Calculated properties

Compound; Space group; Case; experiment; Theory; Remark; Result
In2Al3P5; Cm; Ga substituting for Al (site 2 of 3), 1 in 9; -; HSE06; doubtful: it includes the strain energy of another functional's geometry; substitution energy 0.48 eV
tetragonal ordered MgIn0.8Al0.2; P4/mmm; (110)-oriented surface, 4.5 Å thick layer; -; LDA; -; workfunction 4.05 eV
Cu3AgCd2Ge2Te8; C2; -; -; GGA-PBEsol; -; "density ρ 6.087 g cm⁻³; mean NN distance 2.596 Å; lattice constant a 8.752 Å; b 12.00 Å; lattice constant c 8.778 Å; conventional unit cell angle β 90.03 °"
tetragonal AlRh5Ti4; P4/mmm; (110)-oriented surface, 8.2 Å thick layer; -; PET-OMAD-S (machine-learned potential); -; surface formation energy 2.00 J/m2
SnPtS2Te2; P3m1; As substituting for S (site 1 of 2), 1 in 8; -; vdW-DF3-opt1; doubtful: it includes the strain energy of another functional's geometry; substitution energy 0.80 eV
monoclinic TiBaAs2O8; C2/m; Ge(As) defect, substitution level 1/8; -; LDA; doubtful: it includes the strain energy of another functional's geometry; substitution energy 1.21 eV
Ga6YCa2; -; film, in (10-10) orientation,, ~13 Å thick ({11-20} of the parent hexagonal lattice), outermost Ca replaced by Sr; -; HSE06; -; theoretical Eg 0.00 eV
orthorhombic TlCNS; Pbcm; (010)-oriented surface, 6.7 Å thick layer; -; r²SCAN; -; E_vac − E_CBM 3.39 eV
Zn6SeTe5; Pm; -; -; r²SCAN; -; "theoretical widest band gap in the vicinity of the Fermi level 1.435 eV; theoretical E_gap (HOMO-LUMO) 1.435 eV"
trigonal Pd2Pt7; P-31m; -; -; r2SCAN+rVV10; -; N(E) within ~0.2 eV of EF 1.765 states/eV per atom
orthorhombic InSr5Ge2; Fmmm; Ge(In) (q = 0) defect, periodic cell with 32 atoms; -; BEEF-vdW; -; N(E) within ~0.4 eV of EF 0.718 states/eV per atom
Ga3B5In4P8As4; C2; -; -; GGA-PBEsol; doubtful: the gap is so narrow that the bands may be crossed or inverted; theoretical Eg 0.14 eV
monoclinic Ga2In5As2Sb5; Cm; Ge(In) defect (site 3 of 5), substitution level 1/15; -; GGA-PBEsol; -; substitution energy 0.68 eV
ScRh3B4; P63/m; neutral B vacancy (8-fold site), 32-atom cell; -; r²SCAN; -; N(E) within ~0.4 eV of EF 0.263 states/eV per atom
ilmenite-type MgGeO3; R-3; W(Ge) defect, substitution level 1/8; -; mBEEF; doubtful: it includes the strain energy of another functional's geometry; substitution energy 1.83 eV
4H-GaSe; -; isolated sheet, 2 monolayers; GaSe (phase not stated): electron affinity = 3.35 eV; PBEsol+D3(BJ); -; E_vac − E_CBM 3.83 eV